Calculated properties

| compound | space group | case | method | remark | highest-frequency Γ mode without LO–TO splitting [cm^-1] |
|---|---|---|---|---|---|
| Cs2RbTlPd2S4 | Cm | +3.38% shear strain between [001] and [010] | r2SCAN | without LO-TO splitting | 318 |
| LuMoN₃ | Ama2 | - | PBEsol | without LO-TO splitting | 907 |
| delafossite YCuO₂ | R3̄m | -2% [112̄0] uniaxial strain | r2SCAN+D3(BJ) | without LO-TO splitting | 689 |
| YScCu₂O₂S₂ | P4mm | - | r2SCAN+D3(BJ)-ATM | without LO-TO splitting | 572 |
| NiBi2 | C2/m | - | PET-OMat-S (machine-learned potential) | without LO-TO splitting | 200 |
| Sn₃TeS₂Se₃ | P3m1 | using the Pt₃TeS₂Se₃ cell parameters | rVV10 | without LO-TO splitting | 294 |
| CaOCl | C2/m | - | MACE-MPA-0+D3(BJ) (machine-learned potential) | without LO-TO splitting | 939 |
| Cu4Si | I-42m | - | r2SCAN | without LO-TO splitting | 445 |